Task: estimate the HISS result for Al1 Mn5 Si2 [I4/mmm] (cell parameters taken from Mn5Ga2Al).
Answer: density of states within about 0.2 eV of the Fermi level 0.425 states/eV per atom, spin polarisation near the Fermi level -39.01 % and largest spin moment on one atom 3.720 μB

Task: estimate the r2SCAN meta-GGA result for C2 Cd2 Hf1 V3 [P3m1] (remark: doubtful: the average over energy may be far from the value at the Fermi level itself, and can even change the other way).
Answer: density of states within about 0.2 eV of the Fermi level 0.604 states/eV per atom

Q: What does DFT (PBEsol) give for Ga5 Rh1 U1 [P4/mmm] (remark: doubtful: the average over energy may be far from the value at the Fermi level itself, and can even change the other way)?
A: The density of states within about 0.2 eV of the Fermi level is 0.611 states/eV per atom.

Task: estimate the DFT-LDA result for Sn1 Ti3 [Pm-3m] (+2.25% shear deformation between [110] and [001]).
Answer: density of states within about 0.2 eV of the Fermi level 1.474 states/eV per atom, energy relative to the unstrained cell 2.539 meV/atom and shear stress 2.160 GPa